BiCr2O5 [P212121, No. 19] by r2SCAN, by a search for non-collinear orders → total magnetization from a noncollinear calculation 0.00 μB per formula unit
Cu6B12O25 [C2, No. 5] by r2SCANh → calculated smallest direct gap 1.99 eV, mass per unit volume 4.10 g/cm3, ΔE vs. competing phases 51 meV atom⁻¹
ZnOs2O6 [P42/mnm, No. 136] by r²SCAN → atomic volume 10.8 Å3/atom
WMn4Fe [Cmmm] by r²SCAN → max. atomic moment 3.49 Bohr magnetons, J_s 0.37 T, Fermi-level spin polarization magnitude 32 %, FM stabilisation energy against the most favourable competing order -166 meV per magnetic atom
Sr3Cu2O4 [Cmcm, No. 63] by r²SCAN → atomic volume 14.9 Å3/atom
Sc2Mn5 [C2] by r²SCAN → mass per unit volume 5.24 g/cm3, ΔE vs. competing phases 37 meV atom⁻¹, cohesive energy (E_coh) 3.54 eV/atom, N(E_F) 0.80 per eV per atom
GaSn3As5 [P-4] by r2SCAN+rVV10 → calculated smallest direct gap 0.32 eV
antifluorite Rb2Te by the RPA on the bulk modulus (on r2SCAN's orbitals) → bulk modulus in the random-phase approximation 14 GPa